DFT results

When Zn3Cd3Se5Te in P3m1 ((0001)-plane biaxial strain: +1.6%, cell clamped out of plane) is calculated with GLLB-SC, the hole eff. mass (directional harmonic avg.) is 0.296 m₀. We ran r2SCAN+rVV10 on C4H8Cl2N8Zn in P2_1/c (under an applied pressure of 6 GPa) and found that its hole eff. mass (directional harmonic avg.) is 5.548 m₀. We ran PBEsol on SnZrLaKO6 in P-42_1m and found that its hole eff. mass (directional harmonic avg.) is 1.336 m₀ and its energy per atom referenced to the I-4 atomic arrangement is 5.145 meV/atom. We ran PBEsol on AuAg2K3As2 in C2/m ((001)-plane biaxial strain: -1.2%) and found that its hole eff. mass (directional harmonic avg.) is 0.348 m₀, its energy difference ΔE with respect to the unstrained lattice is 1.240 meV/atom and its average of the two in-plane principal stresses (tension taken as positive) is -0.613 GPa. We ran r2SCAN+rVV10 on MgGe3S2Se2 in R-3m and found that its hole eff. mass (directional harmonic avg.) is 0.160 m₀. When C10H8Cl2CuI2N2 in P-1 is calculated with r2SCAN+D3(BJ), the hole eff. mass (directional harmonic avg.) is 1.938 m₀ and the maximum local spin moment is 0.595 μ_B. We ran LDA on YLaK2O4 in P2/m and found that its hole eff. mass (directional harmonic avg.) is 1.164 m₀ and its median energy of optical excitations is 8.447 eV. When ScHgCsCl6 in P312 is calculated with r2SCAN (remark: doubtful), the hole eff. mass (directional harmonic avg.) is 5.363 m₀.